rev-vdW-DF2 predicts that Me-amd adsorbed on Si-terminated MnP-type RhSi(011) (axes b < a < c) (Me-amd: N,N'-dimethylacetamidinate) has a Bader charge on the adsorbate (net) of -0.84 e, an adsorption-induced work function change at a coverage of one adsorbate per 1.58 nm² of -1.09 eV and a highest unscaled harmonic adsorbate frequency ω_max of 3090 cm-1. rev-vdW-DF2 gives CHC(O)NC adsorbed on the Ru(101̄5) surface a Bader charge on the adsorbate (net) of -1.46 e, an adsorption-induced work function change at a coverage of one adsorbate per 1.35 nm² of 0.01 eV and a highest unscaled harmonic adsorbate frequency ω_max of 2909 cm-1. r2SCAN+rVV10 gives RuO₄ on amorphous Si₃N₄ bearing NH₂ and NH at 4.3 and 4.3 per nm², respectively (molecular adsorbate, areal density 0.86 nm⁻²) (remark: a lower magnetic state wasn't used; one small patch, and a learned potential made the glass; the surface is metastable, as it has a lower form; a bond of the surface opens) a Bader charge on the adsorbate (net, positive for electron loss) of -1.26 e, a change in vacuum level on adsorption of 1.22 eV and an absolute Hirshfeld spin moment of the adsorbate of 0.08 Bohr magnetons. r2SCAN+rVV10 predicts that Ti(OiPr)4 adsorbed on fluorinated β-Ga2O3(010), with 2.9 terminal F and 8.7 bridging F per nm² (molecular adsorbate, areal density 0.49 nm⁻²) (remark: the surface is metastable, as it has a lower form) has a Bader charge on the adsorbate (net, positive for electron loss) of 0.27 e and a change in vacuum level on adsorption of -1.33 eV. rev-vdW-DF2 predicts that SiCl adsorbed on the Mo(111) surface has a Bader charge on the adsorbate (net) of -0.56 e, an adsorption-induced work function change at a coverage of one adsorbate per 1.2 nm² of 0.44 eV and a highest unscaled harmonic adsorbate frequency ω_max of 455 cm-1. rev-vdW-DF2 gives adsorbed SiClOH on Si-terminated tetragonal WSi₂(112) a Bader charge on the adsorbate (net) of 0.00 e, an adsorption-induced work function change at a coverage of one adsorbate per 1.24 nm² of -0.12 eV and a highest unscaled harmonic adsorbate frequency ω_max of 3696 cm-1. r2SCAN+rVV10 predicts that HCHO on clean NiSi(010) (Pnma setting, b the shortest axis) (molecular adsorbate, areal density 0.89 nm⁻²) (remark: the thin slab distorts; the surface is metastable, as it has a lower form) has a Bader charge on the adsorbate (net, positive for electron loss) of -1.46 e and a Δφ upon adsorption of -0.05 eV. rev-vdW-DF2 predicts that HfBr adsorbed on Si-terminated HfSi(210) (axes b < c < a) has a Bader charge on the adsorbate (net) of 0.27 e, an adsorption-induced work function change at a coverage of one adsorbate per 1.07 nm² of -0.30 eV and a highest unscaled harmonic adsorbate frequency ω_max of 198 cm-1. rev-vdW-DF2 predicts that NBN adsorbed on the Ir(111) surface has a Bader charge on the adsorbate (net) of -0.82 e, an adsorption-induced work function change at a coverage of one adsorbate per 1.03 nm² of 0.05 eV and a highest unscaled harmonic adsorbate frequency ω_max of 1421 cm-1. rev-vdW-DF2 predicts that rhodium acetylacetonate Rh(acac)2 on rhodium (111) precovered with silicon at 15.9 atoms/nm² (1.57 nm² cell, acac: acetylacetonate) has a Bader charge on the adsorbate (net) of -4.50 e, a work function shift upon adsorption of -1.20 eV and a highest unscaled harmonic adsorbate frequency ω_max of 3058 cm-1. r2SCAN+rVV10 gives GaEt3 adsorbed on bare amorphous InGaZnO4 (coverage 0.86 per nm², intact) (remark: partly dissociated, with a bond stretched by over 18%; one small patch, and a learned potential made the glass; at best metastable, as a reacted form is lower in r2SCAN+rVV10) a Bader charge on the adsorbate (net, positive for electron loss) of 0.23 e and a change in vacuum level on adsorption of -0.76 eV. rev-vdW-DF2 predicts that CH3NH adsorbed on Si-terminated ZrSi2(021) (axes c < a < b) has a Bader charge on the adsorbate (net) of -0.74 e, an adsorption-induced work function change at a coverage of one adsorbate per 0.92 nm² of -0.60 eV and a highest unscaled harmonic adsorbate frequency ω_max of 3293 cm-1.